Calculated properties

compound	case	method	remark	integrated s spin density within the atom's PAW sphere [electrons]	p-projected spin density integrated over the atomic PAW sphere [electrons]	atomic d spin population ρd within the PAW radius [electrons]
InGaZnO4 quenched into the amorphous state at 270 K ps⁻¹	In atom (neighbours O at 2.13, 2.14, 2.15, 2.17, 2.23 and 2.51 Å; nearest metal Zn at 2.99 Å; 3.74 Å from the defect) at an O vacancy (charge +1; the missing O was bonded to 2 In, 1 Ga and 1 Zn; nearest metals Ga at 1.9 Å, Zn at 2.0 Å, In at 2.2 Å, In at 2.3 Å and Ga at 3.7 Å)	r2SCAN	a learned potential made the glass; it may ionize in a larger cell; this form is never the stable one in HSE06	0.007	0.002	0.000